{"formula": "amorphous SiO2 with 4.1 OH per nm²", "case": "reaction O-H* + O-VOCl2* → (O)2VOCl* + HCl (later ligand exchange; following O-H* + VOCl3 → O-VOCl2* + HCl; the grafted V is bonded to one O of the surface), 1.45 nm² cell", "xc": "r2SCAN+rVV10", "remark": "one patch of a glass that a learned potential made", "zero-point correction to the activation barrier (from the start of the path) [eV]": -0.12, "zero-point correction to the reaction energy (to the separated products) [eV]": -0.13}